DFT results

Si DB (Ge, O and Si back bonds) + Cl near the interface of HfO$_2$/SiO$_2$ with Si$_{0.5}$Ge$_{0.5}$(001) pseudomorphic to Si, 0.4 Å into the Si$_{0.5}$Ge$_{0.5}$ from interface 4, lower (001) face of Si$_{0.5}$Ge$_{0.5}$ against SiO$_2$ by DFT (r2SCAN) (remark: one site in one model; shallow levels aren't counted; a lower structure may be missing) => equilibrium defect charge state across the full band gap of Si$_{0.5}$Ge$_{0.5}$ 0.00 e
Si dangling bond (backed by three O) with added SH near the interface of SiO2 on Si0.5Ge0.5(001) strained to Si, in the amorphous SiO$_2$, 3.2 Å away from interface 2 by DFT (r2SCAN) (remark: one site in one model; shallow levels aren't counted; a lower structure may be missing; its depth differs with its charge) => equilibrium defect charge state across the full band gap of Si$_{0.5}$Ge$_{0.5}$ 0.00 e